Calculated properties

Within GGA-PBEsol, ZrO₂:Sc (Pca2₁, 6.25% cation-site substitution, 1.56% of O sites vacant for charge balance) (film orientation (111), biaxial strain -1%, alloy model: one Zr₃₀Sc₂O₆₃ SQS, domain state: single, tensor axes: 1 = long axis, 3 = P direction from the fluorite reference) (remark: not checked against measurements) is found to have a stiffness coefficient C44 of 77 GPa, a stiffness coefficient C55 of 82 GPa and a stiffness coefficient C66 of 115 GPa.

CoCp2 adsorbed on Si0.5Ge0.5(100)-(2×1), with one Cl on each dimer atom (molecular adsorption, coverage 0.82 nm⁻²) was studied in r2SCAN+rVV10 (remark: the gap nearly closes, so it's sensitive to the cell and method; one random arrangement of the alloy), where its surface deformation energy equals 0.06 eV, its adsorbate preparation energy equals 0.07 eV, its adsorbate-surface interaction energy E_int at the adsorbed geometry equals -1.11 eV and its nonlocal vdW term of the adsorption energy equals -0.39 eV.